Computed values

N(CH3)2* dissociation to CH3NCH2* + H* on the RuAl(110) surface exposing both Al and Ru | rev-vdW-DF2 | C-H distance in the transition state (breaking bond) 1.50 Å | magnitude of the transition state's imaginary frequency (rigid slab) 811 cm-1 | net Bader charge on the adsorbate in the transition state -0.78 e | zero-point correction to the forward barrier -0.12 eV
CH2* dissociation into CH* + H* on ScSi(010) (Sc/Si termination, c < a < b setting) | rev-vdW-DF2 | C-H distance in the transition state (breaking bond) 1.65 Å | magnitude of the transition state's imaginary frequency (rigid slab) 1075 cm-1 | net Bader charge on the adsorbate in the transition state -1.85 e | zero-point correction to the forward barrier -0.14 eV
the reaction CH2C(O)CHCHCHCH* → CH2C(O)CHCHCHC* + H* on Pt(111) | rev-vdW-DF2 | C-H distance in the transition state (breaking bond) 1.49 Å | magnitude of the transition state's imaginary frequency (rigid slab) 785 cm-1 | net Bader charge on the adsorbate in the transition state -0.30 e | zero-point correction to the forward barrier -0.15 eV